formula	system	functional	remark	result
decomposition of Co(CO)<sub>3</sub>* to Co(CO)<sub>2</sub>* + CO* on Si-terminated CoSi<sub>2</sub>(111) with an overlayer of 16.1 Si atoms nm⁻²	1.12 nm² cell	RPBE//rev-vdW-DF2	this method puts whole depositions too far uphill	reaction energy with each species adsorbed separately -0.07 eV
a-HfO<sub>2</sub> with a surface OH coverage of 6.7 per nm²	reaction HfCl4 → HfCl3* + Cl* at a full inhibitor layer of methanesulfonic acid (bound by MeSO3H + OH* → CH3SO3* + H2O; 4.2 per nm²), less one molecule per cell,, 1.19 nm² cell	rev-vdW-DF2//r2SCAN+rVV10	not checked against measurements; one patch of a glass that a learned potential made; other bonds change too; the reference layer relaxed to a lower form	ΔE<sub>rxn</sub> (separated reactants → adsorbed products) -0.28 eV
bare TiN(100) surface	reaction benzotriazole → C6H5N3* (with its ring open), 1.16 nm² cell	RPBE//r2SCAN+rVV10	not checked against measurements	ΔE<sub>rxn</sub> (separated reactants → adsorbed products) -0.07 eV
a-Al<sub>2</sub>O<sub>3</sub> with a surface OH coverage of 7.2 per nm²	reaction O-H* + InMe3 → O-InMe2* + CH4 (InMe3 = trimethylindium), 1.11 nm² cell	optB88-vdW//r2SCAN+rVV10	not checked against measurements; one patch of a glass that a learned potential made; the slab has a lower form	ΔE<sub>rxn</sub> (separated reactants → adsorbed products) -2.59 eV; reaction energy from the separated reactants to the separated products -2.31 eV; by-product desorption energy 0.28 eV
CH<sub>2</sub>OH* → CHOH* + H* on Mo(321)	-	rev-vdW-DF2	not checked against measurements	reaction energy with each species adsorbed separately -0.15 eV
the reaction Ru(chd)(CO)* → Ru(chd)* + CO* on Ru(0001)	chd: 1,3-cyclohexadiene	optB88-vdW//rev-vdW-DF2	this method puts whole depositions too far uphill	reaction energy with each species adsorbed separately -0.14 eV
Hf<sub>2</sub>Si<sub>2</sub>O<sub>5</sub>N<sub>2</sub> glass	reaction Hf-O + HF → Hf-F + H-O of one molecule with one Hf-O bond, at one 2.02 Å bond picked for a low transition state, with the attacked Hf bonded to 6 O, and the leaving O to 2 Hf at an angle of 104° to the bond	r2SCAN+rVV10	this method missed its lab check on reaction energies; a learned potential made the glass; other bonds change too; the search is unsure in glasses with a metal; the molecule falls apart with no barrier; the attacked bond doesn't fully break; includes a lasting rearrangement of the glass	ΔE<sub>rxn</sub> (vs. free molecule + empty glass, negative = favourable) -2.16 eV
pristine C54-TiSi<sub>2</sub>(001)	reaction MoCl5 → MoCl5* (between the inhibitors) at a full inhibitor layer of butylphosphonic acid (bound by BuPO3H2 → PC4H10O3* + H*; 3.8 per nm²), 1.57 nm² cell	r2SCAN+rVV10	not checked against measurements; the slab has a lower form	ΔE<sub>rxn</sub> (separated reactants → adsorbed products) -1.90 eV
SiHCl<sub>3</sub>* → SiHCl<sub>2</sub>* + Cl* on Rh(111)	-	r2SCAN+rVV10//rev-vdW-DF2	not checked against measurements; the slab's lower magnetic state isn't used	reaction energy with each species adsorbed separately -1.96 eV
H-free amorphous silicon oxycarbide with 9 at.% C (Si<sub>42</sub>C<sub>10</sub>O<sub>64</sub> model)	reaction Si-O + HCl → Si-Cl + H-O of one molecule with one Si-O bond, lowest found in a search over such bonds	PBE0-D3(BJ) on r2SCAN+rVV10 geometries	the same calculation in r2SCAN+rVV10 missed its lab check on reaction energies; the glass is a bond-switching model	ΔE<sub>rxn</sub> (vs. free molecule + empty glass, negative = favourable) -1.18 eV
CH<sub>2</sub>C(CH)CH<sub>2</sub>(ads) → CH<sub>2</sub>CCH<sub>2</sub>(ads) + CH(ads) on Si-terminated t-WSi<sub>2</sub>(112)	-	optB88-vdW//rev-vdW-DF2	not checked against measurements; the surface itself rearranges	reaction energy with each species adsorbed separately 0.15 eV
elementary step *Al(N(CH<sub>3</sub>)<sub>2</sub>)Cl<sub>2</sub> → *Al(N(CH<sub>3</sub>)<sub>2</sub>)Cl + *Cl on NiAl(110) (Al/Ni-terminated)	-	optB88-vdW//rev-vdW-DF2	this method puts whole depositions too far uphill	reaction energy with each species adsorbed separately 0.40 eV